Computed values

Q: What does optPBE-vdW give for a neutral silver-on-copper antisite in AuAgCu2 (Pmmm, #47) (32-atom host supercell, chemical potentials taken from the elemental phases) (remark: doubtful: it includes the strain energy of another functional's geometry)?
A: The defect formation energy is 0.4 eV.